DFT results

orthorhombic Zr₃Cu₄Sn₄ (Immm) | r2SCAN meta-GGA | ε2^inter(0.5 eV): 40 | ε2^inter(0.75 eV): 26 | ε2^inter(1 eV): 21 | ε2^inter(1.25 eV): 17 | ε2^inter(1.5 eV): 18 | ε2^inter(2 eV): 23
tetragonal CuMnGaS₄ (P4₁22) | r2SCAN meta-GGA | electron mass m* in the basal (ab) plane: 4.9 m₀ | electron effective mass me* along the c direction: 1.3 m₀